Simulation summary

According to MACE-MPA-0 (machine-learned potential), cubic PtRhMnSc (F-43m) has a bulk modulus B of 159 GPa.
According to HISS, rhombohedral CdNS3 (R-3) has a calculated band-gap energy of 0.00 eV.